DFT results

K4Cu3Cl10 (potassium copper chloride) (space group I4/mmm); r2SCAN+U; formation energy per atom -1.41 eV/atom
BaYCuS3 (barium yttrium copper sulfide) (space group P21/m); r²SCAN; mean net atomic charge of Ba from Bader analysis 1.48 e; mean net atomic charge of Y from Bader analysis 2.02 e; mean net atomic charge of Cu from Bader analysis 0.42 e; mean net atomic charge of S from Bader analysis -1.31 e
Na(H2)(SH) (space group Pmc21); r2SCAN+rVV10; mean net atomic charge of Na from Bader analysis 0.87 e; mean net atomic charge of H from Bader analysis -0.03 e; mean net atomic charge of S from Bader analysis -0.77 e
Mn2Sb3Te (space group Pm); r²SCAN; DOS at EF 0.39 per eV per atom
K2C6O4Br2·2H2O (space group P21/c); r2SCAN+rVV10; closest H–O contact distance 0.97 angstrom; closest C–O contact distance 1.25 angstrom; closest C–C contact distance 1.39 angstrom; closest C–Br contact distance 1.89 angstrom; closest K–O contact distance 2.68 angstrom
NbPd2Te3 (space group P21/m); r2SCAN+rVV10; EFG tensor eigenvalue Vzz for Nb 2.80 ×10²¹ V/m²; Nb-site field-gradient asymmetry parameter 0.98; size of the Nb NMR quadrupolar coupling CQ 21.7 MHz; highest Nb NQR frequency 3.31 MHz
intermetallic BaCa2MgPd (space group P4/mmm); r²SCAN; wavelength of the reflectance dip 400 nm; R at the reflectance dip 34 %
Rb6SnF12 (rubidium tin fluoride) (space group R-3); r²SCAN; total spin moment M_spin with spin–orbit coupling (SOC) 2.00 μB per formula unit
Tl3BiCl6 (thallium bismuth chloride) (space group P42/m); r2SCAN shifted to the HSE06 gap with spin–orbit coupling; direct absorption edge (α = 1 μm⁻¹) 2.94 eV; calculated energy difference ΔE (absorption onset minus band gap) 0.10 eV; direct absorption edge (α = 10 μm⁻¹) 3.30 eV; optical absorption coefficient for vertical transitions at a wavelength of 589 nm 0.00 per μm; ideal solar cell efficiency for a 0.5 μm thick absorber with direct absorption only 5.0 %
NiH2P2O6·6H2O (space group P21/c); r2SCAN+U+rVV10; closest H–O contact distance 0.97 angstrom; closest P–O contact distance 1.51 angstrom; closest Ni–O contact distance 2.03 angstrom
Hg3CdH4 (mercury cadmium hydride) (space group Immm); r2SCAN+rVV10; spectral reflectance R(λ) at 450 nm 43 %; spectral reflectance R(λ) at 550 nm 43 %; spectral reflectance R(λ) at 633 nm 34 %; spectral reflectance R(λ) at 650 nm 32 %
CsBaAsSe4 (space group P21/m); r2SCAN+rVV10; EFG tensor eigenvalue Vzz for Cs -6.19 ×10²¹ V/m²; Cs-site field-gradient asymmetry parameter 0.55; size of the Cs NMR quadrupolar coupling CQ 0.514 MHz; highest Cs NQR frequency 0.107 MHz; EFG tensor eigenvalue Vzz for Ba -6.97 ×10²¹ V/m²; Ba-site field-gradient asymmetry parameter 0.18
Mg2SnCl6 (magnesium tin chloride) (space group P-31m); HSE06; calculated minimum direct energy gap 4.47 eV; calculated electronic band gap Eg with SOC included 4.22 eV; calculated direct gap Eg,dir with spin-orbit coupling included 4.24 eV
CoOF3 (space group C2/m); r2SCAN+U+rVV10; net magnetic moment μ 0.00 μ_B/atom
CaNi2(P2O7)2 (space group P1); HSE06; calculated minimum direct energy gap 1.13 eV
titanium monosulfide (TiS) (space group P-6m2); r²SCAN; occupation n_3d per Ti atom 3.0; occupied Ti 3d band center relative to the Fermi level -2.55 eV; occupation n_3p per S atom 4.6; occupied S 3p band center relative to the Fermi level -5.27 eV
BaAg2GeSe2S2 (space group C2); r2SCAN+rVV10 shifted to the HSE06 gap; calculated energy difference ΔE (absorption onset minus band gap) 1.27 eV; direct absorption edge (α = 10 μm⁻¹) 2.98 eV; optical absorption coefficient for vertical transitions at a wavelength of 589 nm 0.063 per μm; ideal solar cell efficiency for a 0.5 μm thick absorber with direct absorption only 5.7 %
Ag3ZnGa (space group C2/m); r²SCAN; absorptive part of the interband relative permittivity at 0.5 eV 66; absorptive part of the interband relative permittivity at 0.75 eV 56; absorptive part of the interband relative permittivity at 1 eV 50; absorptive part of the interband relative permittivity at 1.25 eV 32; absorptive part of the interband relative permittivity at 1.5 eV 22; absorptive part of the interband relative permittivity at 2 eV 21
Ni9In2Sb (nickel indium antimonide) (space group P4/mmm); r²SCAN; ρλ along the worst axis 69.0 ×10⁻¹⁶ Ω m²
Ba8Y4Cu12O27 (space group C2/m); r²SCAN; closest Cu–O contact distance 1.80 angstrom; closest Y–O contact distance 2.37 angstrom; closest Ba–O contact distance 2.70 angstrom
KNa2NiO2 (potassium sodium nickel oxide) (space group I4/mmm); r2SCAN with spin–orbit coupling; Ni orbital moment for magnetization along the b axis 0.040 μB; orbital magnetic moment of nickel with spins along the a axis 0.051 μB
CaWF6 (calcium tungsten fluoride) (space group R-3); r2SCAN+U; basal-plane hole effective mass 29 m_0; hole effective mass along [001] 11 m_0
NdCu2Ge2 (neodymium copper germanide) (space group I4/mmm); r²SCAN; V/N 17.4 Å3/atom
Ba2CoF6 (barium cobalt fluoride) (space group P-1); r2SCAN+U; shear modulus 29.7 GPa; Young modulus 78.1 GPa; negative ratio of transverse to axial strain 0.31; crystallographic density Dx 5.46 g cm⁻³; inverse volume compressibility 69.9 GPa; Ranganathan–Ostoja-Starzewski anisotropy index 0.33